First-principles data

Au2Ca4PSb [P2/m]; PET-OMat-S (machine-learned potential); Voigt–Reuss–Hill shear modulus 26.06 GPa; VRH Young's modulus 66.16 GPa; Poisson's ratio (Hill) 0.270; isotropic aggregate V_P 3.742 km s⁻¹; transverse wave speed c_T in a polycrystalline solid 2.102 km s⁻¹; Debye temperature from elastic constants 238.5 K
O6SnV2 [C2/c]; PET-OMAD-S (machine-learned potential); Voigt–Reuss–Hill shear modulus 42.70 GPa; VRH Young's modulus 112.6 GPa; Poisson's ratio (Hill) 0.319; isotropic aggregate V_P 5.536 km s⁻¹; transverse wave speed c_T in a polycrystalline solid 2.856 km s⁻¹; Debye temperature from elastic constants 426.0 K
AlAs2GaIn2PSb [Pm]; GGA-PBEsol; Voigt–Reuss–Hill shear modulus 29.80 GPa; VRH Young's modulus 76.57 GPa; ω_max(Γ) of the simulation cell 385.4 cm^-1; GaAl3As2PSb–GaIn3As2PSb mixing energy (Pm endmembers as reference) -5.424 meV/atom; Poisson's ratio (Hill) 0.285; hardness (Vickers, empirical estimate) 4.499 GPa
LaCuHfS4 [Imma]; GGA-PBEsol; Voigt–Reuss–Hill shear modulus 29.24 GPa; VRH Young's modulus 75.68 GPa; Poisson's ratio (Hill) 0.294; isotropic aggregate V_P 4.309 km s⁻¹; transverse wave speed c_T in a polycrystalline solid 2.326 km s⁻¹; Debye temperature from elastic constants 274.4 K